Computed values

crystal, case, method, remark, result
lone H₂O molecule on substrate-free graphene with a C6 ring vacancy whose 6 perimeter carbon sites are occupied by nitrogen, -, RPBE-D3(0) on r2SCAN+rVV10 geometries, "r2SCAN+rVV10 missed its lab check on the few such cases measured; partly strain, at r2SCAN+rVV10's lattice constant", energy relative to the free gas (at the transition state for passing through) 0.033 eV; barrier to pass through the sheet from its physisorption well 0.56 eV
"isolated HCl molecule on defect-free, free-standing hexagonal bilayer SiO₂", -, HSE06-D3(BJ) on r2SCAN+rVV10 geometries, "r2SCAN+rVV10 missed its lab check on the few such cases measured; partly strain, at r2SCAN+rVV10's lattice constant", energy relative to the free gas (at the transition state for passing through) 1.44 eV; barrier to pass through the sheet from its physisorption well 1.63 eV; barrier from its well within the opening to the highest point of its way through 1.33 eV
one CH4 molecule on free-standing monolayer h-BN with a ten-atom hole (two fused rings) whose 8 rim atoms each carry one H, "the relaxed defect's two sides differ, and one is called the upper", rev-vdW-DF2 on r2SCAN+rVV10 geometries, "r2SCAN+rVV10 missed its lab check on the few such cases measured; partly strain, at r2SCAN+rVV10's lattice constant", energy relative to the free gas (at the transition state for passing through) 0.28 eV; barrier to pass through the sheet from its physisorption well on the upper side 0.43 eV
free-standing graphene sheet with one Xe atom on it and a V6 pore (one missing hexagon) whose 6 edge atoms are replaced by N, -, rev-vdW-DF2 on r2SCAN+rVV10 geometries, "r2SCAN+rVV10 missed its lab check on the few such cases measured; partly strain, at r2SCAN+rVV10's lattice constant", energy relative to the free gas (at the transition state for passing through) 2.04 eV; barrier to pass through the sheet from its physisorption well 2.27 eV
one Ne atom on pristine 2D SiO₂ (freestanding hexagonal bilayer), -, RPBE-D3(0) on r2SCAN+rVV10 geometries, "r2SCAN+rVV10 missed its lab check on the few such cases measured; partly strain, at r2SCAN+rVV10's lattice constant", energy relative to the free gas (at the transition state for passing through) 0.326 eV; barrier to pass through the sheet from its physisorption well 0.363 eV; barrier from its well within the opening to the highest point of its way through 0.354 eV
one Ar atom on free-standing graphene with a divacancy whose 4 rim atoms are replaced by O, -, r2SCAN+rVV10, r2SCAN+rVV10 missed its lab check on the few such cases measured, "energy relative to the free gas (at the transition state for passing through) 5.73 eV; adsorption energy (in its physisorption well, negative if bound) -0.124 eV; barrier to pass through the sheet from its physisorption well 5.85 eV"
single Ne atom on a freestanding 1H-WS₂ monolayer with one S vacancy in the top surface, -, rev-vdW-DF2 on r2SCAN+rVV10 geometries, "r2SCAN+rVV10 missed its lab check on the few such cases measured; partly strain, at r2SCAN+rVV10's lattice constant", energy relative to the free gas (at the transition state for passing through) 9.06 eV; barrier to pass through the sheet from its physisorption well on the upper side 9.12 eV
one Kr atom on free-standing monolayer h-BN with a six-atom hole (one ring) whose 6 rim atoms each carry one H, -, RPBE-D3(0) on r2SCAN+rVV10 geometries, "r2SCAN+rVV10 missed its lab check on the few such cases measured; partly strain, at r2SCAN+rVV10's lattice constant", energy relative to the free gas (at the transition state for passing through) 1.87 eV; barrier to pass through the sheet from its physisorption well 1.99 eV
one H2O molecule on free-standing pristine monolayer InSe, -, RPBE-D3(0) on r2SCAN+rVV10 geometries, r2SCAN+rVV10 missed its lab check on the few such cases measured; an electronic state is unsure, energy relative to the free gas (in its well within the opening) 1.07 eV
one Ne atom on free-standing graphene with a six-atom hole (one ring) whose 6 rim atoms each carry one H, -, rev-vdW-DF2 on r2SCAN+rVV10 geometries, "r2SCAN+rVV10 missed its lab check on the few such cases measured; partly strain, at r2SCAN+rVV10's lattice constant", energy relative to the free gas (at the transition state for passing through) 0.83 eV; barrier to pass through the sheet from its physisorption well 0.87 eV
one Ne atom on free-standing monolayer 1H-MoS2 with one Mo vacancy, -, r2SCAN+rVV10, r2SCAN+rVV10 missed its lab check on the few such cases measured, "energy relative to the free gas (at the transition state for passing through) 2.37 eV; adsorption energy (in its physisorption well, negative if bound) -0.053 eV; energy relative to the free gas (in its well within the opening) 1.62 eV; barrier to pass through the sheet from its physisorption well 2.43 eV; barrier from its well within the opening to the highest point of its way through 0.75 eV"
one He atom on free-standing graphene with a divacancy whose 4 rim atoms are replaced by O, -, rev-vdW-DF2 on r2SCAN+rVV10 geometries, "r2SCAN+rVV10 missed its lab check on the few such cases measured; partly strain, at r2SCAN+rVV10's lattice constant", energy relative to the free gas (at the transition state for passing through) 1.39 eV; barrier to pass through the sheet from its physisorption well 1.42 eV
one Xe atom on free-standing monolayer h-BN with a ten-atom hole (two fused rings) whose 8 rim atoms each carry one H, "the relaxed defect's two sides differ, and one is called the upper", r2SCAN+rVV10, r2SCAN+rVV10 missed its lab check on the few such cases measured, "energy relative to the free gas (at the transition state for passing through) 0.60 eV; adsorption energy (in its physisorption well on the upper side, negative if bound) -0.159 eV; adsorption energy (in its physisorption well on the way out below, negative if bound) -0.158 eV; barrier to pass through the sheet from its physisorption well on the upper side 0.76 eV"
one N2 molecule on free-standing monolayer 1H-MoS2 with one Mo vacancy, -, rev-vdW-DF2 on r2SCAN+rVV10 geometries, "r2SCAN+rVV10 missed its lab check on the few such cases measured; one such state, which may not be the lowest", energy relative to the free gas (chemisorbed) 2.55 eV
one Ar atom on free-standing monolayer h-BN with a four-atom hole (one N and its three neighbours) whose 6 rim atoms are replaced by O, -, r2SCAN+rVV10, r2SCAN+rVV10 missed its lab check on the few such cases measured, "energy relative to the free gas (at the transition state for passing through) 1.28 eV; adsorption energy (in its physisorption well, negative if bound) -0.132 eV; barrier to pass through the sheet from its physisorption well 1.41 eV"
one He atom on free-standing monolayer h-BN with a ten-atom hole (two fused rings) whose 8 rim atoms each carry one H, "the relaxed defect's two sides differ, and one is called the upper", r2SCAN+rVV10, r2SCAN+rVV10 missed its lab check on the few such cases measured, "energy relative to the free gas (at the transition state for passing through) 0.061 eV; adsorption energy (in its physisorption well on the upper side, negative if bound) -0.012 eV; barrier to pass through the sheet from its physisorption well on the upper side 0.073 eV"
one Ne atom on free-standing monolayer h-BN with a six-atom hole (one ring) whose 6 rim atoms each carry one H, -, RPBE-D3(0) on r2SCAN+rVV10 geometries, "r2SCAN+rVV10 missed its lab check on the few such cases measured; partly strain, at r2SCAN+rVV10's lattice constant", energy relative to the free gas (at the transition state for passing through) 0.60 eV; barrier to pass through the sheet from its physisorption well 0.65 eV
"one H2 molecule on free-standing monolayer 1H-WSe2 with two Se vacancies, one in each face and as close as they can be", -, HSE06-D3(BJ) on r2SCAN+rVV10 geometries, "r2SCAN+rVV10 missed its lab check on the few such cases measured; the gas bonds to the opening on its way, and may stay there; the molecule splits and forms again on the way; the molecule can also react with the sheet; partly strain, at r2SCAN+rVV10's lattice constant", energy relative to the free gas (at the transition state for passing through) 0.94 eV; barrier to pass through the sheet from its physisorption well 1.06 eV
free-standing graphene sheet with one Kr atom on it and a V6 pore (one missing hexagon) whose 6 edge atoms are replaced by N, -, RPBE-D3(0) on r2SCAN+rVV10 geometries, "r2SCAN+rVV10 missed its lab check on the few such cases measured; partly strain, at r2SCAN+rVV10's lattice constant", energy relative to the free gas (at the transition state for passing through) 1.48 eV; barrier to pass through the sheet from its physisorption well 1.63 eV
"one H2 molecule on free-standing monolayer 1H-WS2 with two S vacancies, one in each face and as close as they can be", -, r2SCAN+rVV10, "r2SCAN+rVV10 missed its lab check on the few such cases measured; one such state, which may not be the lowest", energy relative to the free gas (dissociated and chemisorbed) -0.39 eV
one He atom on free-standing monolayer 1T-HfS2 with one S vacancy in the upper face, -, rev-vdW-DF2 on r2SCAN+rVV10 geometries, "r2SCAN+rVV10 missed its lab check on the few such cases measured; partly strain, at r2SCAN+rVV10's lattice constant", energy relative to the free gas (at the transition state for passing through) 2.22 eV; barrier to pass through the sheet from its physisorption well on the upper side 2.25 eV
single Ne atom interacting with a perfect free-standing monolayer of 1H-WSe₂, -, RPBE-D3(0) on r2SCAN+rVV10 geometries, "r2SCAN+rVV10 missed its lab check on the few such cases measured; partly strain, at r2SCAN+rVV10's lattice constant", energy relative to the free gas (at the transition state for passing through) 7.96 eV; barrier to pass through the sheet from its physisorption well 8.02 eV; barrier from its well within the opening to the highest point of its way through 0.228 eV
"one He atom on free-standing monolayer 1H-MoS2 with two S vacancies, one in each face and as close as they can be", -, r2SCAN+rVV10, r2SCAN+rVV10 missed its lab check on the few such cases measured; bonds of the sheet break open, energy relative to the free gas (at the transition state for passing through) 4.02 eV; barrier to pass through the sheet from its physisorption well 4.04 eV